Simulation summary

When butanal adsorbed on bare Ru(0001) (coverage 0.99 per nm², intact) is calculated with rev-vdW-DF2 (remark: the same calculation in r2SCAN+rVV10 missed its lab check), the energy of adsorption, negative when adsorption is favorable is -1.39 eV.